At the r²SCAN+rVV10 level, CsKCa2Sb2 in P4mm shows a square root of the c-axis mean-square displacement (MSD) of Cs at 298 K of 0.147 Å, an rms displacement of Cs perpendicular to c at 298 K of 0.180 Å, a square root of the c-axis mean-square displacement (MSD) of K at 298 K of 0.182 Å, an rms displacement of K perpendicular to c at 298 K of 0.247 Å, a square root of the c-axis mean-square displacement (MSD) of Ca at 298 K of 0.149 Å and an rms displacement of Ca perpendicular to c at 298 K of 0.118 Å.

According to r2SCAN, NiRuSe4 in P21/c has a Ni a-axis RMS displacement at 298 K of 0.080 Å, a root-mean-square displacement of nickel atoms along b at 298 K of 0.079 Å, a square root of the c-axis mean-square displacement (MSD) of Ni at 298 K of 0.080 Å, a Ru a-axis RMS displacement at 298 K of 0.058 Å, a root-mean-square displacement of ruthenium atoms along b at 298 K of 0.056 Å and a square root of the c-axis mean-square displacement (MSD) of Ru at 298 K of 0.056 Å.

At the r2SCAN level, NbNiP in Pnma shows a Nb a-axis RMS displacement at 298 K of 0.056 Å, a root-mean-square displacement of niobium atoms along b at 298 K of 0.061 Å, a square root of the c-axis mean-square displacement (MSD) of Nb at 298 K of 0.057 Å, a Ni a-axis RMS displacement at 298 K of 0.070 Å, a root-mean-square displacement of nickel atoms along b at 298 K of 0.068 Å and a square root of the c-axis mean-square displacement (MSD) of Ni at 298 K of 0.070 Å.

At the r²SCAN+rVV10 level, LiSrSb in Pnma shows a Sb a-axis RMS displacement at 298 K of 0.098 Å, a root-mean-square displacement of antimony atoms along b at 298 K of 0.089 Å and a square root of the c-axis mean-square displacement (MSD) of Sb at 298 K of 0.099 Å.